Calculated properties

amorphous Ta63Hf37 oxide by r2SCAN (remark: a learned potential made the glass) → dielectric constant κ (static) 18.274
melt-quenched amorphous SiC0.786 (density 2.342 g/cm³) by r2SCAN (remark: a learned potential made the glass) → dielectric constant κ (static) 14.120